Simulation summary

crystal, symmetry, case, functional, result, observed
KTa3SnSb4, P6/mmm, -, r²SCAN+rVV10, magnetic moment per atom 0.00 μ_B/atom, -
tetragonal CsPt2Ge2, I4/mmm, -, PBE, theoretical density 8.50 g/cm³; formation energy ΔE_cp relative to the most competing phases -48 meV/atom; cohesion energy 4.30 eV per atom; total DOS at the Fermi energy 0.62 per eV per atom, -
monoclinic PaTe3, P21/m, -, PBEsol, f-electron excitation energy to the unoccupied bands in the Hubbard-I approximation 1.5 eV, -
YGeCl5, P21/m, (001) surface, r²SCAN+rVV10, ionization potential (semilocal DFT) 6.55 eV; χ (semilocal DFT) 2.31 eV, -
tetragonal ErPd2Si2, I4/mmm, (103) surface, RPBE, "DFT-RPBE N2 dissociation barrier relative to the adsorbed molecule 1.07 eV; dissociative adsorption barrier of gas-phase N2 (RPBE) 0.82 eV; RPBE dissociative adsorption energy of N2 (adjacent fragments) -0.31 eV; RPBE transition-state energy for N2 dissociation 0.82 eV; RPBE E_ads(N2, molecular) -0.25 eV", -
tetragonal ScSn2, I41/amd, -, r2SCAN, theoretical density 6.64 g/cm³; formation energy ΔE_cp relative to the most competing phases -10 meV/atom; cohesion energy 3.99 eV per atom; total DOS at the Fermi energy 0.47 per eV per atom, -
CrOCl, Pmmn, compare: mixture, LDA, LDA equilibrium volume 14.81 Å³ per atom; energy of formation ΔE_f (DFT-LDA) -1.715 eV per atom; highest LDA on-site magnetic moment 2.33 Bohr magnetons, formation enthalpy = -139 kcal/mol
trigonal NaHoAl4C4, P-3m1, -, r2SCAN, theoretical density 4.42 g/cm³; formation energy ΔE_cp relative to the most competing phases 54 meV/atom, -
Ruddlesden-Popper Ba2ZrO4, -, -, "a learned potential, on slabs that it relaxed and DFT didn't", "area-weighted surface energy of the Wulff shape (MLIP-relaxed slabs, no DFT relaxation) 0.97 J/m2; surface area share of the dominant form in the equilibrium morphology (slabs relaxed by ML potential, not DFT) 41 %; equilibrium crystal shape (ECS) flatness (slabs relaxed by ML potential, not DFT) 1.43; elongation of the equilibrium crystal shape from slabs relaxed with a machine-learned potential rather than DFT 1; sphericity Ψ of the Wulff construction from slabs optimized with a machine-learned interatomic potential and not with DFT 0.87", -
O-doped Al43Ga3In2N48, -, -, "VASP (PBEsol, Makov-Payne)", depth of the thermodynamic transition level ε(+/−) -0.406 eV; energy for optical ionization 1.04 eV, -
orthorhombic UO2Br2, Pmna, -, r²SCAN+rVV10, enthalpy of formation -2.31 eV per atom, "UO2Br2 (phase not stated): formation enthalpy = -1137.4 kJ/mol (298.15 K, solution calorimetry)"
"HfO2: polar orthorhombic HfO2 with 1 N, 1 Zr and 1 H added, and 1 Hf and 1 O removed, structure b05992", -, -, our DFT code (PBEsol), net change in energy since the start 0.27 eV, -
Rb2ZrO3, Cmc21, -, r2SCAN, magnetic moment per atom 0.00 μ_B/atom, -
tetragonal ZrSnTe, P4/nmm, -, r2SCAN, magnetic moment per atom 0.00 μ_B/atom, -
AuMg (B2) with Mg richness of 0.7, -, -, VASP (PBEsol), area fraction of {100} facets 16.4 %; work function (mean) 3.94 eV; workfunction spread 256 meV; averaged surface stress 1.52 N/m, -
rhombohedral Zn2InNbO6, R3, -, r²SCAN+rVV10, enthalpy of formation -2.16 eV per atom, -